## OH/NH-covered β-Si3N4(0001), with 6.0 OH nm⁻² and 6.0 NH nm⁻², reaction O-[C4H12NSi]* + MoO2Cl2 → O-MoOCl2(O[C4H12NSi])* at a full inhibitor layer of bis(dimethylamino)dimethylsilane (bound by SiMe2(NMe2)2 + H* → SiC4H12N* + C2H7N; 2.0 per nm²), less one molecule per cell,, surface cell area 1.50 nm²
HSE06-D3(BJ)//r2SCAN+rVV10 results
remark: not checked against measurements; the slab has a lower form
transition-state level, with the zero of energy at the separated reactants: 1.54 eV
ETS − EIS, with the adsorbed state as initial state (IS): 2.58 eV
energy change of reaction from isolated reactants to adsorbed products: -0.48 eV

## amorphous SiO2 surface with an OH density of 4.1 nm⁻², reaction O-[C5H13O2Si]* + MoO2Cl2 → O-MoOCl2(O[C5H13O2Si])* at a full inhibitor layer of trimethoxy(propyl)silane (bound by Si(nPr)(OMe)3 + H* → SiC5H13O2* + CH4O; 2.8 per nm²), less one molecule per cell,, surface cell area 1.45 nm²
r2SCAN+rVV10 results
remark: not checked against measurements; from a constrained structure, not a true saddle; one patch of a glass that a learned potential made; the slab has a lower form; the true top may be higher
transition-state level, with the zero of energy at the separated reactants: 0.44 eV
ETS − EIS, with the adsorbed state as initial state (IS): 1.27 eV